First-principles data

Task: estimate the HSE06 hybrid DFT result for interstitial W in HfSiO4 (space group I41/amd).
Answer: shortest W–O bond length, q = +4 1.77 Å